Computed values

[r²SCAN] half-Heusler MgNiSb (space group F-43m), r²SCAN geometry: ρ₀λ product (constant mean free path approximation) = 10.5 ×10⁻¹⁶ Ω m²
[ωB97M-V/SMD//B3LYP-D4] aqueous cleavage of the In-O bond of [In(OH)3-OSi(OH)3]⁻ (a cluster model of a silicate of In) by H2O2 (keeping its O-O bond), extra explicit H2O: 3, etchant: 1 mol/L, path: alternative to lowest found, mechanism: metal binds incoming group first (remark: this method missed its lab check; the metal has fewer neighbors than in many solids, so may react far more easily than its film; the metal may hold too few waters; ωB97M-V's barriers on metals are below measured ones; forms with a further bridge, which can be much lower, were left out): Gibbs energy of activation at 25 °C taken as the largest increase from the reactants or any preceding minimum = 42.7 kJ/mol
[r2SCAN+rVV10] short-circuited Hf/wz-AlN/Hf heterostructure with all layers (0001)-oriented, 8 cation planes thick, hcp Hf strained to fit the film, single domain, at the interface that the polarization points away from (remark: not checked against measurements; an interface reacted): height of the first electrode layer above the film's outermost cations = 2.22 Å, intralayer buckling of the electrode's 1st layer = 0.00 Å, areal charge density σ of the nearer electrode half from Bader analysis = 27.17 e/nm², average net Bader charge of the outermost N in the film = -1.85 e, furthest extent of the film's nitrogen beyond its last cation layer towards the electrode = 3.55 Å
[r2SCAN with semicore states] a-InGaZnO (In:Ga:Zn = 5:1:6), Zn atom (bonded to 4 O at 1.96 to 2.02 Å), pristine, quenched model 3 (remark: such values missed their lab check; a learned potential made the glass; the sign means little, as η is near 1): ⁶⁷Zn NMR quadrupolar coupling parameter C_Q = 14.8 MHz
[RPBE ΔSCF on r2SCAN+rVV10 geometries] bare Cu(111) slab, surface Cu atom (bonded to H and 9 Cu, and to Si of the adsorbate; 0.1 Å above the adsorbate-free surface's top heavy atom) beside intact adsorbed Si2H6, θ = 1.14 nm⁻² (remark: its lab check passed, but had no case like this; partly dissociated, with a bond stretched by over 18%; at best metastable, as a reacted form is lower): Cu 2p3/2 core-level binding energy (CLBE, Fermi-level reference, aligned to one measured peak) = 933.00 eV, Cu 2p3/2 chemical shift referenced to the substrate's own Cu 2p3/2 line = 0.19 eV
[rev-vdW-DF2] HfSi (hafnium monosilicide) (space group Pnma), (201)-oriented surface, outer planes as cut: HfSi/Si/Si/HfSi at depths of 0.0/0.6/0.9/1.6 Å, axes: 6.9 × 3.8 × 5.2 Å (remark: not checked against measurements): specific surface energy (at mid-range chemical potentials) = 2.71 J/m2, specific surface energy (Si-poor limit) = 2.84 J/m2, specific surface energy (Si-rich limit) = 2.57 J/m2
[r2SCAN+rVV10] Ruddlesden-Popper-type Ba3Zr2O7, (001) epilayer, biaxial strain 0%, SG I4/mmm, ideal R-P axes, a ≤ b (remark: this method missed its lab check; functionals give different space groups; r2SCAN+rVV10 missed a lab check of how strain shifts anatase's soft mode): soft-mode frequency ω_s in the a direction = 111 cm-1, ω_soft (E ∥ b) = 111 cm-1, soft-mode frequency along the c axis = 145 cm-1, soft-mode dielectric strength normalised to the sum over all polar phonons (E ∥ a) = 0.30, Δε_soft/ε_ion along b = 0.30, soft-mode fraction of the ionic dielectric constant along c = 0.39
[ωB97M-V//ωB97X-D3(BJ)] the gas-phase dissociation ScCl2Br⁻ → ScClBr + Cl⁻ (remark: not checked against measurements; unsure, as CCSD(T) disagrees): 0 K dissociation energy = 3.46 eV
[r2SCAN + Boltzmann transport] CsCl-type RhAl(110) under a thin melt-quenched TiN layer, layer of 44 atoms per nm², mean of 2 samples, 100 Å² surface cell (remark: this method missed its lab check on pure metals; a learned potential made the layer; so thin a layer can crystallize, which makes the result depend on the cell; a wider cell would probably scatter more): diffuse scattering fraction 1 - p (0 for specular scattering) = 0.498, direction-averaged (ρ − ρ_bulk)·d per surface of a thick film = 14.08 μΩ cm nm, excess resistivity × film thickness per surface, thick-film limit, for current flow along [001] = 16.27 μΩ cm nm, excess resistivity × film thickness per surface, thick-film limit, for current flow along [1-10] = 11.97 μΩ cm nm
[LAK on r2SCAN geometries] amorphous-phase Ga2O3, Ga atom (neighbours O at 1.89, 1.90, 1.94, 1.95 and 1.95 Å; nearest metal Ga at 2.89 Å; 4.93 Å from the defect) at an O vacancy (charge +1; the missing O was bonded to 3 Ga; nearest metals Ga at 1.8 Å, Ga at 1.9 Å, Ga at 2.2 Å, Ga at 3.4 Å and Ga at 3.5 Å) (remark: a learned potential made the glass; this form is never the stable one in HSE06): site-projected s spin magnetisation (PAW sphere) = 0.002 electrons, atomic p spin population (PAW sphere) = 0.002 electrons, d-projected spin population within the atomic PAW sphere = 0.001 electrons
[harmonic transition-state theory on rev-vdW-DF2] the reaction Pt(MeCp)(CH3)3* → Pt(MeCp)(CH2)(CH3)2* + H* on Si-terminated PtSi(011) (axes b < a < c) (remark: this method missed its lab check on barriers): log10(k_1/s⁻¹), forward step, T = 200 °C = -2.2, log10(k_1/s⁻¹), forward step, T = 300 °C = 0.4, log10(k_1/s⁻¹), forward step, T = 400 °C = 2.2, log10 of the backward rate constant in site⁻¹ s⁻¹ at 300 °C and unit coverages = -14.1, log10 γ at 300 °C, γ = reaction probability per gas-surface collision = -9.4
[r2SCAN+SOC] B2 YRh (space group Pm-3m), r²SCAN geometry: ρ₀λ product (constant mean free path approximation) = 15.3 ×10⁻¹⁶ Ω m²
[r²SCAN] A-type lanthanum oxide, Ge_{La}, charge state -1: avg. Bader charge (2 La sites, 3.5 Å from defect center) = 2.09 e, q_Bader(O) for one atom 3.8 Å from the defect center = -1.36 e, q_Bader(La) for one atom 3.8 Å from the defect center = 2.10 e, avg. Bader charge (2 La sites, 3.9 Å from defect center) = 2.10 e
[PBEsol] anatase TiO2 with 3 Ce for Ti in 8 formula units, one quasi-random cell, stress-free, space group P1, the ideal anatase cell's axes a ≤ b, single domain at 0 K and fixed strain (remark: the same calculation in r2SCAN+rVV10 missed its lab check; the anatase cell is probably only metastable; the anatase cell is partly reconstructed; functionals give different forms of the anatase cell; functionals disagree on how polar it is): lowest principal static k-value = 21.8, intermediate principal static dielectric constant = 23.3, static relative permittivity ε_r (maximum principal value) = 40.7
[DD-PBE0 on HSE06 geometries] 4H-SiC (space group P63mc), P on C's site next to a vacancy of C, 4H polytype, charge +2, spin 1/2, on the quasi-cubic site of C and the quasi-cubic site of C, about C1 symmetry, nucleus: Si with 2 C at 1.87 Å, 1 P at 2.21 Å and 1 Si at 2.63 Å, 3.23 Å from the atom with the most spin (remark: the isotropic part lacks core polarization): ²⁹Si a_iso = -158 MHz, silicon-29 dipolar hyperfine coupling constant (A∥ − A_iso)/2 = -14.6 MHz
[B2GP-PLYP-D3(BJ)//ωB97X-D3(BJ)] gas-phase dissociation Sb(vinyl)3 → Sb(vinyl)2 + C2H3 (remark: not checked against measurements): bond cleavage energy at 0 K = 2.74 eV